Crystal; Symmetry; Case; Functional; Remark; Result
Al2AsP; P-4m2; at 300 K; r2SCAN; -; "lattice thermal conductivity (a) 69 W/(m K); lattice thermal conductivity (b) 69 W/(m K); lattice thermal conductivity (c) 54 W/(m K)"
BiY3O7; Cmcm; at 300 K; r2SCAN; -; "cubic forces at classical thermal displacements percent of harmonic 14; four phonon percent of heat carrying phonons scattering 19; tunnelling percent of conductivity 21"
palladium selenite; C2/m; -; r2SCAN + SOC; The undoped crystal's own electrons and holes change the coefficient by 10 μV/K or more up to 10¹⁸ per cm³ at 600 K and up to 10¹⁹ at 900 K, and the second set's often at heavier doping and lower temperature too. Those values, of which some even have their sign reversed, hang on the gap, and on giving electrons and holes the same relaxation time. r2SCAN usually makes a gap too narrow. HSE06 gives these bands a gap of 2.18 eV; "undoped carriers of each sign (600 K) 3.2e+17 per cm³; undoped carriers of each sign (900 K) 5.6e+18 per cm³"
MnMgBaS3; Cmcm; at 300 K; r2SCAN; -; "lattice thermal conductivity 1.6 W/(m K); isotopically pure lattice thermal conductivity 1.6 W/(m K); lattice thermal conductivity in 100 nm grains 1.3 W/(m K); lattice thermal diffusivity 0.95 mm²/s; isochoric heat capacity 1.69 MJ/(m³ K); heat capacity weighted anharmonic linewidth percent of frequency 4.4"
BaSeS3; Pnma; at 300 K; r2SCAN+rVV10; -; "lattice thermal conductivity within one 100 nm grain (a) 0.82 W/(m K); lattice thermal conductivity within one 100 nm grain (b) 1.1 W/(m K); lattice thermal conductivity within one 100 nm grain (c) 0.97 W/(m K)"
BiAu2Cs4Sb; Amm2; -; r2SCAN+rVV10; -; "mean on site force constant (Cs) 23 N/m; mean on site force constant (Au) 71 N/m; mean on site force constant (Bi) 86 N/m; mean on site force constant (Sb) 92 N/m"
In2HgCu2S5; Cm; -; r2SCAN + SOC; The undoped crystal's own electrons and holes change the coefficient by 10 μV/K or more up to 10¹⁹ per cm³ at 300 K, up to 10²⁰ at 600 K and up to 10²⁰ at 900 K, and the second set's often at heavier doping and lower temperature too. Those values, of which some even have their sign reversed, hang on the gap, and on giving electrons and holes the same relaxation time. r2SCAN usually makes a gap too narrow. HSE06 gives these bands a gap of 0.75 eV; "undoped Seebeck coefficient (third, 300 K) -117 μV/K; undoped Seebeck coefficient (third, 600 K) -127 μV/K; undoped Seebeck coefficient (third, 900 K) -126 μV/K"
C6H12MnN8O4; P-1; -; r2SCAN+rVV10; -; isochoric specific heat at 298 K 1.10 J/(g K)
MgBa2AsP; Cmc21; -; HSE06 + SOC; -; "undoped conductivity over relaxation time (a, 900 K) 0.0020 ×10¹⁸ per Ω m s; undoped conductivity over relaxation time (b, 900 K) 0.00041 ×10¹⁸ per Ω m s; undoped conductivity over relaxation time (c, 900 K) 0.00072 ×10¹⁸ per Ω m s"
RhRb2F6; P-3m1; -; r2SCAN and HSE06; -; "electronic permittivity 2.37; ionic permittivity 3.44; refractive index 1.54; birefringence 0.030; reflectance below the gap 0.045; electronic polarisability 10.8 Å³ per formula unit"
Te2SO7; Pmn21; -; r2SCAN+rVV10; -; formation energy -1.25 eV per atom
Mo3Zn2O8; P63mc; Zn 2p core level, reference: zinc, in space group 194; r2SCAN; -; "binding energy from the valence band top 1020.31 eV; binding energy shift -1.49 eV; initial state part of the shift -3.31 eV; screening part of the shift 1.81 eV"
La2BaSe4; I-42d; -; r2SCAN+rVV10; -; "vibrational free energy (50 K) 21 meV/atom; vibrational free energy (100 K) 15 meV/atom; vibrational free energy (200 K) -11 meV/atom; vibrational free energy (298 K) -48 meV/atom; vibrational free energy (600 K) -207 meV/atom; vibrational free energy (1000 K) -478 meV/atom"
CdMgTeSe; Cc; -; r2SCAN+rVV10; -; formation energy -0.92 eV per atom
MgBa4Si2N6; Fddd; at 300 K; r2SCAN; -; "median speed (heat carriers along the worst direction) 1.5 km/s; median lifetime (heat carriers along the worst direction) 4.8 ps"
ScAg2YO4; P-3m1; at 300 K; r2SCAN; -; "lattice thermal conductivity 10 W/(m K); isotopically pure lattice thermal conductivity 10 W/(m K); lattice thermal conductivity in 100 nm grains 6.8 W/(m K); lattice thermal diffusivity 4.6 mm²/s; isochoric heat capacity 2.25 MJ/(m³ K); heat capacity weighted anharmonic linewidth percent of frequency 2.9"
Ag3NbS4; P-43m; -; r2SCAN and r2SCAN+rVV10; signs depend on the cell's orientation; Pockels coefficient (r41) 0.40 pm/V
Cs2Te5; Cmcm; -; r2SCAN+rVV10; -; "rms displacement at 298 K (Cs, a) 0.169 Å; rms displacement at 298 K (Cs, b) 0.184 Å; rms displacement at 298 K (Cs, c) 0.157 Å; rms displacement at 298 K (Te, a) 0.157 Å; rms displacement at 298 K (Te, b) 0.169 Å; rms displacement at 298 K (Te, c) 0.143 Å"
CoCs3Br5; I4/mcm; -; r2SCAN+U+rVV10; -; isochoric specific heat at 298 K 0.256 J/(g K)
La2NiTiO6; P21/c; -; r2SCAN+U and HSE06; -; "electronic permittivity 4.89; ionic permittivity 24.1; refractive index 2.21; birefringence 0.026; reflectance below the gap 0.142; electronic polarisability 16.4 Å³ per formula unit"
Be2(BO3)(OH)·H2O; P1; at 300 K; r2SCAN+rVV10; -; "frequency below which heat is carried in 100 nm grains (50%) 149 cm-1; frequency below which heat is carried in 100 nm grains (90%) 540 cm-1"
rubidium aluminium sulfate; P-3m1; conduction electrons; HSE06 + SOC; -; "highest power factor over relaxation time (300 K) 3.0 ×10¹⁰ W/(m K² s); highest power factor over relaxation time (600 K) 8.4 ×10¹⁰ W/(m K² s); highest power factor over relaxation time (900 K) 15 ×10¹⁰ W/(m K² s)"
MnCe2N3; Immm; -; r2SCAN; -; "nearest neighbours (Mn–N) 1.89 Å; nearest neighbours (Ce–N) 2.37 Å"
γ-silver sulfide iodide; -; -; r2SCAN; -; "nearest neighbours (Ag–S) 2.54 Å; nearest neighbours (Ag–I) 3.03 Å"